First-principles data

When Fe2Pd4CuPt (Cmmm) (at 16 GPa) is calculated with HSE, the calculated VBM–CBM gap is 0.00 eV.